Computed values

Formula & Symmetry & System & Theory & Result \\
\hline
KLaSn2O6 & I-42m & -1.5% biaxial strain in the (001) plane & GGA-PBEsol & volume per atom 13 Å3/atom \\
PbCdGeS4 & I-4 & - & PET-MAD-S 1.6 (machine-learned potential) & ΔE_f -0.6 eV atom⁻¹ \\
YAl3N4 & Pm-3m & on the lattice of ScAl3N4 & HSEsol & calculated lowest direct bandgap 2.881 eV \\
TiAl & P-6m2 & - & GGA-PBE & lowest Γ-point phonon frequency excluding acoustic modes (imaginary reported as negative) 180.0 cm⁻¹ \\